DFT results

- Si-doped BP (F-43m, 6.25% of B sites substituted, 2.7×10²¹ cm⁻³), periodic charge-neutral doping, pristine r2SCAN lattice constants: r2SCAN (remark: the same calculation in HSE06 missed its lab check) SOC-induced change in the optical effective mass (undoped host, rigid-band approximation, same electron concentration) 0.0 %
- a-In–Ga–Zn–O with cation ratio In:Ga:Zn = 5:1:3, Zn atom (bonded to 4 O; 3.78 Å from the defect) at an O vacancy holding one H (charge -1; as H on metal; the missing O was bonded to 2 In and 2 Zn; nearest metals Zn at 1.7 Å, Zn at 2.0 Å, In at 2.3 Å, In at 2.4 Å and Ga at 3.5 Å): LAK on r2SCAN geometries (remark: such values missed their lab check; a learned potential made the glass; it may ionize in a larger cell; metals trap two of the electrons, and in HSE06 such forms are almost never as stable as charge +1) ⁶⁷Zn C_Q -34.7 MHz